Computed values

Calculations on Ir/Ir(111), single adatom at a B-type step with alternating Ir and Co edge atoms with RPBE (remark: the adatom is metastable, as it's lower once it enters or rearranges the surface; the added element's arrangement is assumed) yield an E(step foot) − E(terrace) of -0.770 eV. Calculations on an isolated Hf adatom at the B-type step (triangular microfacet) on Rh(111) with RPBE yield an E(step foot) − E(terrace) of -0.754 eV.